Calculations on GeCSi₂O₈ (C2) with PBE yield an electron effective mass of 0.64 m_e. With PBEsol, we obtain for Ca₂AlBiO₆ (Fm3̄m) (P = 6 GPa) an electron effective mass of 0.25 m_e. Calculations on Sb4S3Se3 (Pmc21) (+3.6% uniaxial strain along [001], other dimensions held) with PBE+D3(BJ) yield an electron effective mass of 0.36 m_e. With WC, we obtain for MgCu₂O₄ (I4₁/a) (P = 1.5 GPa) an electron effective mass of 2.10 m_e. Calculations on Ba₂Bi₂O₅ (P2₁/c) (+2.4% (001) biaxial strain) with r2SCAN yield an electron effective mass of 0.55 m_e. Calculations on Ge₂SbAsTe₅ (P3m1) with GLLB-SC yield an electron effective mass of 0.09 m_e. With PW91, we obtain for Na₂NiF₆ (Fm3̄m) an electron effective mass of 1.93 m_e. With PBEsol, we obtain for β-Zn2V2O7 (C2/m) an electron effective mass of 1.34 m_e.